Q: What does HSE06 on r2SCAN+rVV10 geometries give for Lu-doped antipolar orthorhombic Pbca Hf0.5Zr0.5O2 with 18.8% Lu on the cation sites and 4.69% charge-compensating O vacancies on the O sites (stress-free, one quasi-random Hf13Zr13Lu6O61 cell) (remark: not checked against measurements; a more distorted form of the stress-free antipolar phase is lower)?
A: The theoretical E_gap (counting any defect levels) is 5.46 eV.

Q: What does r²SCAN give for P42/nmc-phase ZrO2 with 6.25% Y and 3.12% Si cation substitution, compensated by vacancies on 1.56% of the O sites (stress-free, one quasi-random Zr29Y2SiO63 cell) (remark: not checked against measurements)?
A: The theoretical E_gap (counting any defect levels) is 4.59 eV.

Q: What does PBEsol give for m-ZrO2 (space group P21/c) with substitutional Al at 12.5% and Ti at 6.25% of cation sites plus charge-compensating vacancies at 3.12% of O sites (stress-free, one quasi-random Zr26Al4Ti2O62 cell) (remark: not checked against measurements)?
A: The theoretical E_gap (counting any defect levels) is 2.92 eV.

Q: What does HSE06 on r2SCAN+rVV10 geometries give for orthorhombic HfO2 (Pbcn, nonpolar) doped with 3.12 cation% La and 1.56 anion% F (stress-free, one quasi-random Hf31LaO63F cell) (remark: not checked against measurements)?
A: The theoretical E_gap (counting any defect levels) is 6.45 eV.

Task: estimate the HSE06 on r2SCAN+rVV10 geometries result for polar orthorhombic (Pca21) Hf0.5Zr0.5O2 with Gd on 6.25% of the cation sites and compensating vacancies on 1.56% of the O sites (stress-free, one quasi-random Hf15Zr15Gd2O63 cell, uniform polarization reversal with the polar and spacer layers swapping roles) (remark: 4f levels left out).
Answer: theoretical E_gap (at the transition state) 5.16 eV

Task: estimate the HSE06 on r2SCAN+rVV10 geometries result for polar orthorhombic (Pca21) Hf0.5Zr0.5O2 with Sc on 6.25% of the cation sites and compensating vacancies on 1.56% of the O sites ((111) film at +1% biaxial strain, one quasi-random Hf15Zr15Sc2O63 cell, uniform polarization reversal through the tetragonal structure).
Answer: theoretical E_gap (at the transition state) 5.48 eV

Task: estimate the HSE06 on r2SCAN+rVV10 geometries result for ZrO2 (polar orthorhombic Pca2₁) doped with Gd on 6.25% of the cation sublattice and charge-balanced by vacancies on 1.56% of O sites ((001) film at 0% biaxial strain, one quasi-random Zr30Gd2O63 cell) (remark: not checked against measurements; 4f levels left out).
Answer: theoretical E_gap (counting any defect levels) 5.04 eV

Task: estimate the r2SCAN+rVV10 result for wurtzite GaN, 180° domain wall, (11-20) wall plane (the armchair inversion boundary, at +3% biaxial strain across the polar axis) (remark: not checked against measurements; small changes of the gap are unreliable).
Answer: theoretical E_gap (of a single domain, on the supercell's k-mesh) 1.98 eV, theoretical E_gap (with the walls, on the supercell's k-mesh) 1.95 eV, valence band edge relative to the single-domain value 0.04 eV and Ec − Ec(single domain) 0.01 eV

Q: What does LDA give for monoclinic (P21/c) ZrO2 with Al on 6.25% of the cation sites and W on 3.12% of the cation sites (stress-free, one quasi-random Zr29Al2WO64 cell) (remark: not checked against measurements)?
A: The theoretical E_gap (counting any defect levels) is 2.47 eV.

Task: estimate the HSE06 on r2SCAN+rVV10 geometries result for polar orthorhombic (Pca21) Hf0.5Zr0.5O2 with Ga on 6.25% of the cation sites and compensating vacancies on 1.56% of the O sites (clamped to the polar phase's (001) plane at -2% biaxial strain, in its own lowest orientation, one quasi-random Hf15Zr15Ga2O63 cell) (remark: not checked against measurements).
Answer: theoretical E_gap (counting any defect levels) 5.13 eV

Task: estimate the HSE06 on r2SCAN+rVV10 geometries result for TiO2 (anatase, 8 f.u.) with Ti partially replaced by 1 Al and 1 Sb (lowest arrangement found, stress-free, space group P-42m) (remark: not checked against measurements).
Answer: theoretical E_gap 3.73 eV

Q: What does HSE06 on r2SCAN+rVV10 geometries give for ZrO2 (polar orthorhombic Pca2₁) doped with Mg on 3.12% of the cation sublattice and charge-balanced by vacancies on 1.56% of O sites (clamped to the polar phase's (111) plane at +3% biaxial strain, in its own lowest orientation, one quasi-random Zr31MgO63 cell) (remark: not checked against measurements; the best-oriented polar phase is strongly distorted)?
A: The theoretical E_gap (counting any defect levels) is 5.22 eV.

Q: What does r²SCAN give for rock salt AlN with Yb on 25% of the cation sites (stress-free, one quasi-random Al36Yb12N48 cell) (remark: the same calculation in HSE06 missed its lab check; 4f levels left out)?
A: The theoretical E_gap (counting any defect levels) is 2.43 eV.

Q: What does HSE06 on r2SCAN+rVV10 geometries give for 3-layer MoS2 with AbA BcB CaC stacking (sites lettered from the bottom, anions in capitals) (remark: not checked against measurements)?
A: The theoretical E_gap is 1.56 eV.

Task: estimate the LDA result for magnesium and tantalum co-doped AlN, hexagonal BN-like polymorph with planarity enforced, 16.7% and 8.33% of cation sites respectively (clamped to the wurtzite phase's (0001) plane at -2% biaxial strain, one quasi-random Al36Mg8Ta4N48 cell) (remark: the same calculation in HSE06 missed its lab check).
Answer: theoretical E_gap (counting any defect levels) 0.42 eV

Q: What does PBEsol give for charge-compensated Sr-doped tetragonal ZrO2 (P42/nmc) with Sr on 6.25% of cation sites and vacancies on 3.12% of O sites (clamped to the polar phase's (111) plane at +2% biaxial strain, in its own lowest orientation, one quasi-random Zr30Sr2O62 cell) (remark: not checked against measurements; the tetragonal cell is distorted, and is tetragonal only on average; the atoms moved further after the cell was relaxed, which leaves some stress)?
A: The theoretical E_gap (counting any defect levels) is 3.77 eV.

Q: What does r2SCAN+rVV10 give for tetragonal (P42/nmc) ZrO2 with Se on 6.25% of the anion sites (stress-free, Zr32O60Se4 cell) (remark: not checked against measurements; the tetragonal cell is distorted, and is tetragonal only on average)?
A: The theoretical E_gap (counting any defect levels) is 2.43 eV.

Q: What does LDA give for Hf0.5Zr0.5O2 (polar orthorhombic Pca2₁) doped with Ca on 3.12% of the cation sublattice and charge-balanced by vacancies on 1.56% of O sites (clamped to the polar phase's (001) plane at +1% biaxial strain, in its own lowest orientation, one quasi-random Zr16Hf15CaO63 cell) (remark: not checked against measurements)?
A: The theoretical E_gap (counting any defect levels) is 3.55 eV.

Q: What does HSE06 on r2SCAN+rVV10 geometries give for wurtzite AlN doped with 16.7% Gd on the cation sites ((0001) film at +2% biaxial strain, one quasi-random Al40Gd8N48 cell, uniform polarization reversal through the layered hexagonal structure) (remark: 4f levels left out)?
A: The theoretical E_gap (at the transition state) is 2.94 eV.

Task: estimate the HSE06 on r2SCAN+rVV10 geometries result for tin-doped ZrO2 in the polar Pca2_1 phase, Sn on 6.25% of cation sites (stress-free, one quasi-random Zr30Sn2O64 cell, uniform polarization reversal with oxygen crossing the cation planes, through Pbcm).
Answer: theoretical E_gap (at the transition state) 5.37 eV

Q: What does HSE06 on r2SCAN+rVV10 geometries give for wurtzite ZnO doped with 50% Mg on the cation sites ((0001) film at -1% biaxial strain, one quasi-random Zn24Mg24O48 cell) (remark: this method missed its lab check)?
A: The theoretical E_gap (counting any defect levels) is 3.72 eV.

Q: What does HSE06 on r2SCAN+rVV10 geometries give for wz-AlN with O impurities on 6.25% of anion lattice sites, compensated by vacancies on 2.08% of cation lattice sites ((0001) film at -1% biaxial strain, Al47N45O3 cell) (remark: this method missed its lab check)?
A: The theoretical E_gap (counting any defect levels) is 4.76 eV.

Q: What does HSE06 on r2SCAN+rVV10 geometries give for wurtzite GaN doped with 33.3% Gd on the cation sites (stress-free, one quasi-random Ga32Gd16N48 cell, lowest unconstrained path found for polarization reversal in 48 formula units) (remark: 4f levels left out)?
A: The theoretical E_gap (at the transition state) is 2.55 eV.

Task: estimate the HSE06 on r2SCAN+rVV10 geometries result for perovskite CaTiO3 ((001) film at -3% biaxial strain, space group Pm) (remark: not checked against measurements).
Answer: theoretical E_gap 4.31 eV

Task: estimate the HSE06 on r2SCAN+rVV10 geometries result for lutetium- and fluorine-doped TiO2 anatase (1 Lu in place of titanium and 1 F in place of oxygen in 8 formula units) (lowest arrangement found, stress-free, space group Cmm2) (remark: not checked against measurements; 4f levels left out).
Answer: theoretical E_gap 3.68 eV

Task: estimate the HSE06 on r2SCAN+rVV10 geometries result for a 7-layer stack of MoSe2 in AbA BcB CaC AbA BcB CaC AbA stacking (sites lettered from the bottom, anions in capitals) (remark: not checked against measurements).
Answer: theoretical E_gap 1.38 eV

Task: estimate the LDA result for polar orthorhombic (Pca21) HfO2 with Mg on 3.12% of the cation sites and compensating vacancies on 1.56% of the O sites ((001) film at -2% biaxial strain, one quasi-random Hf31MgO63 cell) (remark: not checked against measurements).
Answer: theoretical E_gap (counting any defect levels) 3.72 eV

Q: What does LDA give for wurtzite GaN with In on 25% of the cation sites (stress-free, one quasi-random Ga36In12N48 cell) (remark: the same calculation in HSE06 missed its lab check)?
A: The theoretical E_gap (counting any defect levels) is 1.31 eV.

Q: What does HSE06 on r2SCAN+rVV10 geometries give for titanium-doped ZrO2 in the polar Pca2_1 phase, Ti on 6.25% of cation sites ((111) film at 0% biaxial strain, one quasi-random Zr30Ti2O64 cell, uniform polarization reversal through the tetragonal structure)?
A: The theoretical E_gap (at the transition state) is 4.85 eV.

Q: What does r2SCAN+rVV10 give for zinc and silicon co-doped AlN, hexagonal BN-like polymorph with planarity enforced, 8.33% and 8.33% of cation sites respectively (clamped to the wurtzite phase's (0001) plane at -1% biaxial strain, one quasi-random Al40Zn4Si4N48 cell) (remark: the same calculation in HSE06 missed its lab check)?
A: The theoretical E_gap (counting any defect levels) is 3.77 eV.

Task: estimate the r2SCAN+rVV10 result for magnesium-doped ZnO, hexagonal BN-like polymorph with planarity enforced, 66.7% cation-site doping (clamped to the wurtzite phase's (0001) plane at +1% biaxial strain, one quasi-random Mg32Zn16O48 cell) (remark: the same calculation in HSE06 missed its lab check).
Answer: theoretical E_gap (counting any defect levels) 3.00 eV

Q: What does r2SCAN+rVV10 give for charge-compensated Be-doped tetragonal Hf0.5Zr0.5O2 (P42/nmc) with Be on 9.38% of cation sites and vacancies on 4.69% of O sites (stress-free, one quasi-random Zr15Hf14Be3O61 cell) (remark: not checked against measurements)?
A: The theoretical E_gap (counting any defect levels) is 4.28 eV.